{"formula": "rhombohedral Sr3P2O8(0001)/orthorhombic lanthanum gallate (110) interface", "xc": "r2SCAN+rVV10 with HSE06 band edges", "valence offset (film less substrate) [eV]": 0.15, "conduction offset (film less substrate) [eV]": 2.18}
{"formula": "cubic gallium nitride (110)/monoclinic magnesium tungstate (010) interface", "xc": "r2SCAN+rVV10 with HSE06 band edges", "valence offset (film less substrate) [eV]": 1.90, "conduction offset (film less substrate) [eV]": 0.09}